r2SCAN run on rhombohedral beta-CuCNS, W incorporated on the Cu sublattice (W(Cu)), site fraction 1/8 finished: net spin moment of the cell = 1 μB, largest spin moment on one atom = 0.202 μB
WC run on HfSnO4 in Pmn21, N incorporated on the O sublattice (N(O)) (next to 2 Hf and 1 Sn), 12.5% N doping finished: net spin moment of the cell = 1 μB, largest spin moment on one atom = 0.577 μB
SCAN+rVV10 run on germanium(II) oxide, Al incorporated on the Ge sublattice (Al(Ge)) in a sheet, 25% Al doping finished: net spin moment of the cell = 1 μB, largest spin moment on one atom = 0.169 μB
MS0 run on Ruddlesden-Popper Ba2ZrO4 in I4/mmm, In substituting for Zr, 1 in 5 finished: net spin moment of the cell = 1 μB, largest spin moment on one atom = 0.199 μB
LDA run on hexagonal InGaO3 in P63/mmc, Ni substituting for Ga, 1 in 8 finished: net spin moment of the cell = 1 μB, largest spin moment on one atom = 0.743 μB
HSE06 run on β-HgS in F-43m, Ti substituting for Hg, 1 in 27 (remark: doubtful: a missing or small moment may come from starting with too little spin, or none) finished: net spin moment of the cell = 0.000 μB, largest spin moment on one atom = 0.000 μB
WC run on KTiPSe5 in P-1, neutral P-on-Se antisite (site 4 of 4), 32-atom cell finished: net spin moment of the cell = 1 μB, largest spin moment on one atom = 0.520 μB
r2SCAN run on LiFeW2O8 in C2/c, neutral W vacancy, 48-atom cell (remark: not the ground state) finished: net spin moment of the cell = 14 μB, largest spin moment on one atom = 3.173 μB
N12 run on WAl5 in P6322, Fe incorporated on the Al sublattice (Fe(Al)) (site 2 of 3), site fraction 1/40 (remark: doubtful) finished: net spin moment of the cell = 2.487 μB
PBEsol run on bismuth sodium titanate in P4mm, Si incorporated on the Bi sublattice (Si(Bi)), site fraction 1/4 (remark: doubtful: the cell isn't fully relaxed) finished: net spin moment of the cell = 0.108 μB, largest spin moment on one atom = 0.011 μB
r2SCAN+rVV10 run on ilmenite-type magnesium metagermanate in R-3, Co incorporated on the Mg sublattice (Co(Mg)), site fraction 1/8 finished: net spin moment of the cell = 3 μB, largest spin moment on one atom = 2.605 μB
PBEsol run on CsLiMnTe2 in I-4m2, Cr incorporated on the Mn sublattice (Cr(Mn)), site fraction 1/5 (remark: not the ground state) finished: net spin moment of the cell = 24 μB, largest spin moment on one atom = 4.285 μB
SCAN run on ilmenite-type ZnGeO3 in R-3, Au substituting for Zn, 1 in 8 finished: net spin moment of the cell = 1 μB, largest spin moment on one atom = 0.553 μB
LAK run on ScSbO4 in C2/c, neutral missing Sb atom (V(Sb)), 24-atom supercell finished: net spin moment of the cell = 5 μB, largest spin moment on one atom = 1.107 μB
rMS-RPBEl run on ordered CdSe0.375Te0.625 in Cm, Mn incorporated on the Cd sublattice (Mn(Cd)) (site 5 of 5), site fraction 1/16 finished: net spin moment of the cell = 4.997 μB, largest spin moment on one atom = 4.390 μB
r2SCAN+D3(BJ)-ATM run on AgCu2PS4 in Pmn21, Sb substituting for S (site 1 of 3), 1 in 16 finished: net spin moment of the cell = 1 μB, largest spin moment on one atom = 0.175 μB